DD-PBE0 gives one N atom replacing one O atom in amorphous Ga-Zn oxide (Ga:Zn atomic ratio 1:1) (remark: a learned potential made the glass; not checked against measurements, and a related check on crystals missed; a single hole may be bound too weakly) a site-to-site σ of the effective U of 0.40 eV.

r2SCAN with semicore states predicts that an In atom (bonded to 6 O at 2.13 to 2.47 Å) in amorphous In-Zn oxide (In:Zn = 1:2) (defect-free, quenched sample 7) (remark: such values missed their lab check, which had only other elements; a learned potential made the glass) has a C_Q(¹¹⁵In) of 255 MHz.

transition-state theory on HSE06-D3(BJ)//r2SCAN+rVV10 with a ωB97M-V cluster correction predicts that the etch step (*N)2(*NH)Si(CF3) + HCl(g) → (*N)2(*NH)SiCl + CHF3(g) (HCl replacing CF3) on β-Si<sub>3</sub>N<sub>4</sub>(0001) slab capped with 6.0 NH<sub>2</sub>/nm² and 6.0 NH/nm² (cell area 1.50 nm²) (remark: r2SCAN+rVV10 missed its lab check on barriers; a higher saddle may lie on the way; a proton is already shared or passed in the adsorbed state) has a base-10 logarithm of the first-order rate constant in s⁻¹ for reaction of the adsorbed reactant at 25 °C of -38.5, a base-10 logarithm of the first-order rate constant in s⁻¹ for reaction of the adsorbed reactant at 250 °C of -16.0 and a base-10 logarithm of the first-order rate constant in s⁻¹ for reaction of the adsorbed reactant at 600 °C of -3.9.

ωB97X-D3(BJ) gives the gas-phase protolysis InH(CH3)2 + H2 → InH2(CH3) + CH4 an entropy of activation at 298 K and 1 bar (singlet pathway, from separated reactants) of -114.5 J/(mol K) and a change in zero-point energy on going from the free reactants to the singlet transition state of 10.6 kJ/mol.

r2SCAN+rVV10 predicts that wurtzite-structure AlN with 6.25% anion-site occupancy by oxygen and 2.08% charge-compensating metal-site vacancies ((0001) film at +3% biaxial strain, Al47N45O3 cell, uniform polarization reversal through the layered hexagonal structure) (remark: not checked against measurements) has an activation barrier for ferroelectric switching of 194.3 meV per formula unit and an energy offset of the reversed-polarization state from the starting state, without dopant migration of 0.0 meV per formula unit.

transition-state theory on r2SCAN+rVV10 gives the reaction Al-O + H2 → Al-H + H-O of one molecule with one Al-O bond in amorphous HfAl2O5 (at one 1.8 Å bond picked for a low transition state, with the attacked Al bonded to 4 O, and the leaving O to 3 Al at angles of 120° and 131° to the bond) (remark: not checked against measurements; a learned potential made the glass; other bonds change too; may be several orders of magnitude too high; the search is unsure in glasses with a metal; rough, as the saddle's unstable mode wasn't resolved; no tunnelling or back reaction) a base-10 logarithm of the unimolecular rate constant in s⁻¹ for reaction of the pre-reactive complex at 25 °C of 9.2.

r2SCAN molecular dynamics gives the recoil ejection of F from the surface of fluorinated monoclinic HfO<sub>2</sub>(-111) at a coverage of 18.3 F nm⁻² (single trajectory, topmost F bonded to 1 surface Hf atom and given 7.656 eV of kinetic energy along the outward normal, 1.31 nm² supercell, T = 0 K) a magnetization integrated over the atomic spheres of the F at 6.35 fs of 0.00 μ_B, a magnetization integrated over the atomic spheres of the F at 13.81 fs of 0.00 μ_B, a magnetization integrated over the atomic spheres of the F at 21.24 fs of 0.00 μ_B, a magnetization integrated over the atomic spheres of the F at 31.92 fs of 0.23 μ_B, a magnetization integrated over the atomic spheres of the F at 44.6 fs of 0.38 μ_B and a magnetization integrated over the atomic spheres of the F at 58.98 fs of 0.45 μ_B.

rev-vdW-DF2 predicts that substrate-free 1L 2H-MoTe<sub>2</sub> with one B adatom (remark: the same atoms are lower as another defect; such values missed their lab check) has a (+/0) charge transition level above the VBM of 0.61 eV, a (+/0) charge transition level below the CBM of 0.50 eV, an ε(+1/0) vs. vacuum of -4.47 eV, a (0/-) charge transition level above the VBM of 1.27 eV, a (0/-) charge transition level below the CBM of -0.16 eV and an ε(0/-1) vs. vacuum of -3.81 eV.

r2SCAN predicts that CoSi<sub>2</sub>(111) (Si-terminated)/β-Si<sub>3</sub>N<sub>4</sub>(0001) CSL interface with W in place of Co (1 solute per 0.49 nm², 4:1 surface unit cell match, twist angle 0°, Si<sub>3</sub>N<sub>4</sub> strain -1.2% and -1.2%) (remark: this method missed its lab check; an idealized interface, with no sites tried inside the Si3N4; depends on the coverage, as the cell is narrow; the fracture surfaces are metastable) has a change in ideal work of separation per segregant atom, Rice-Wang thermodynamic model, segregant on the CoSi<sub>2</sub> fracture surface (negative if embrittling) of 0.26 eV and a ΔW<sub>sep</sub> (solute on the CoSi<sub>2</sub> fracture surface) of 0.09 J/m2.

r2SCAN+rVV10 predicts that one H<sub>2</sub>O molecule on unsupported graphene containing a single-hexagon pore of six vacant sites (chemisorbed, molecule dissociated) (remark: one such state, which may not be the lowest) has a COM distance from the sheet midplane of 0.00 Å, a lateral COM distance from the defect centre of 1.48 Å, a Bader charge of the molecule's atoms together of -0.81 e, a d<sub>min</sub>(H_mol–C_sheet) of 1.09 Å, a d<sub>min</sub>(O_mol–C_sheet) of 1.47 Å and a longest O-H distance between the molecule's formerly bonded atoms of 2.507 Å.

HSE06 on r2SCAN geometries predicts that a Zn atom (with a share of the trapped electrons; neighbours O at 1.90, 1.99 and 2.29 Å; nearest metal Zn at 2.40 Å; 1.69 Å from the defect) at an O vacancy (charge 0; the missing O was bonded to 1 Ga and 3 Zn; nearest metals Zn at 1.7 Å, Zn at 1.8 Å, Zn at 1.9 Å, Ga at 3.0 Å and Zn at 3.2 Å) in amorphous Ga-Zn-O with Ga:Zn = 1:2 (remark: such values missed their lab check; a learned potential made the glass; includes a lasting rearrangement of the glass) has a QCC C_Q for Zn-67 of 31.3 MHz and an electric-field-gradient (EFG) asymmetry η of 0.54.

PBEsol predicts that a single Mg adatom on bare MgO(100) (unreacted with the surface) (remark: the same calculation in r2SCAN+rVV10 missed its lab check) has an adatom binding energy E<sub>b</sub>, free-atom reference (positive = bound) of 0.47 eV.